Calculated properties

- Cu2FeSiS4 (Pmn21, orthorhombic), In substituting for Si, 1-in-4 replacement: r2SCAN meta-GGA (remark: doubtful: the moment doesn't fit the electron count, so bands are partly filled on this k-mesh) net spin moment of the cell 16.88 μB, largest spin moment on one atom 3.399 μB
- Al5Se8 (F-43m, cubic), (0 0 1) face, 10.4 Å thick layer: DFT-LDA (remark: doubtful: it includes the strain energy of another functional's geometry) surface energy 0.31 J/m2